DFT results

Calculations on a film, in (100) orientation, of Pt₂FeTi (thickness ≈ 8 Å, indexed as {110} in the underlying tetragonal cell, Ru substituted for the outermost Fe) with DFT-PBEsol yield a WF of 4.8 eV.

With rSCAN, we obtain for a 2D sheet of Sb₄STe₅ (C2/m) (2L) a CBM depth below vacuum of 4.4 eV.

Calculations on Au₆LuY (Pmm2) with DFT (r2SCAN) yield a volume of 19 A^3/atom.

Calculations on the (112̄0) GaRbPH surface (P3m1) (thickness t = 7.9 Å) with DFT-PBEsol yield an ionisation energy of 3.7 eV.